crystal; symmetry; system; theory; intercalation voltage for one added Zn atom [V]; lattice volume expansion due to a single zinc interstitial [Å3]; change in total cell magnetisation on addition of one zinc atom [Bohr magnetons]
Fe-Pt compound Fe2Pt; I41/amd; Zn at an interstitial site (Zn_i); DFT (r2SCAN); -1.12; 13.0; -1.15
MgCdO2; R-3m; interstitial Zn; DFT (r2SCAN); -2.30; 24.3; 0.00
TaNb2B4 (tantalum niobium boride); Immm; Zn at an interstitial site (Zn_i); DFT (r2SCAN); -4.06; 19.4; 0.00